With GFN1-xTB (tight binding), we obtain for Sc substituting for Ti in trigonal TiPtS2Se2 (P-3m1) (1/4 substitution) (remark: doubtful: it relaxed to a cell whose proportions differ from the given one's by over 8%) a density of states within about 0.4 eV of the Fermi level of 0.864 states/eV per atom.

With PBE, we obtain for B substituting for N in tetragonal WMoN (I41md) (25% B substitution) a density of states within about 0.4 eV of the Fermi level of 0.495 states/eV per atom.